First-principles data

DFT (r2SCAN) gives PbZn<sub>4</sub>S<sub>3</sub>Se<sub>2</sub> in C2/m an electron effective mass of 0.19 m₀.
DFT (PBEsol) predicts that PtRh<sub>3</sub> in Cmmm has a cell volume per atom of 13.9 Å3/atom.
DFT (PBEsol) gives Ga<sub>2</sub>SiTe in I-42d (+1% [001] uniaxial strain) a lowest zone-center optical phonon frequency (negative if imaginary) of 57.80 cm^-1.
PET-OMAD-S (machine-learned potential) gives Mg<sub>3</sub>Ge<sub>2</sub>CN<sub>6</sub> in C2/m (remark: doubtful: the cell and its end members may not have kept one structure) an energy relative to the composition-weighted average of MgCN<sub>2</sub> and MgGeN<sub>2</sub> in their R-3m forms of 361.8 meV/atom.